Computed values

a mean-field microkinetic model on r²SCAN+rVV10//rev-vdW-DF2 (worse than guessing on published processes) predicts that the CpMo(CO)2(allyl)/H₂O thermal ALD process for Mo on Mo(110) (doses: 10 Pa for 2 s then 100 Pa for 10 s, with 5 s purges) (remark: this model missed its lab check; the precursor already loosens a ligand as it lands; the model has no sink for the precursor's carbon, so any that stays limits growth; saturation is unsure, as dense layers rebuild the surface; no growth of Mo, with solid C favoured; that may be false, as this functional puts deposition too far uphill) has a net GPC (Mo, 100 °C) of 0.00 atoms/nm², a net GPC (Mo, 200 °C) of 0.00 atoms/nm² and a net GPC (Mo, 300 °C) of 0.00 atoms/nm².